Simulation summary

HSE06 hybrid DFT run on CoPd₂ (space group I4/mmm), (001)-oriented surface, slab thickness = 16.6 Å finished: calculated VBM–CBM gap = 0.00 eV
DFT-LDA run on Ti2As (space group P31m), neutral As vacancy (site 2 of 2), 54-atom cell finished: near-Fermi-level density of states (DOS, window half-width ≈ 0.4 eV) = 0.866 states/eV per atom
HSE06 hybrid DFT run on ScMnGe (space group I4/mmm), (001) surface, 20.1 Å film (remark: doubtful: the cells may be in different spin or electronic states, so their differences needn't come from the stated change) finished: net magnetic moment μ = 1.13 μ_B/atom
TASK run on WSTe (space group Imm2), sheet, 2 layers finished: electron affinity = 3.43 eV
DFT-LDA run on ZrTiSn₂Se₈ (space group P3m1), neutral vacancy on the Sn sublattice (site 2 of 2), 48 atoms per supercell, pure elements as reference (remark: doubtful: it includes the strain energy of another functional's geometry) finished: defect formation energy = 4.54 eV
vdW-DF3-opt2 run on ZrTaSi (space group P4/nmm) finished: calculated VBM–CBM gap = 0.00 eV
DFT (PBEsol) run on Sc₃Ir₂Co (space group P3̄m1) finished: isotropic aggregate V_S = 2.598 km s⁻¹, Debye temperature from elastic wave velocities = 345.3 K
DFT (PBEsol) run on Po₂S₃O (space group Pn3̄m) finished: ΔH_f = 0.06 eV per atom
HSE06 hybrid DFT run on LaRhAgGa2 (space group P4/nmm), (100) surface, 4.3 Å film finished: E_vac − E_F = 3.73 eV
HSE06 hybrid DFT run on ZrTi₂TaN₄ (space group P2/m), Pb substitutional on Zr, site fraction 1/4 finished: near-Fermi-level density of states (DOS, window half-width ≈ 0.4 eV) = 0.320 states/eV per atom
r2SCAN meta-GGA run on MgY2ScC (space group P4/mmm), Hf substituting for Sc, 1 in 6 finished: lattice parameter along the a axis = 5.044 Å, length of lattice vector c = 4.515 Å, average distance from the impurity site to the 2 nearest atoms = 2.204 Å, ΔV/V (per-atom volumes) = -0.272 %
PBEsol+DMFT run on TiSi₇C₈ (space group Cm) finished: maximum long-time d-shell magnetic moment in the paramagnetic phase = 0.040 Bohr magnetons, max. d-shell μ_inst = 1.438 Bohr magnetons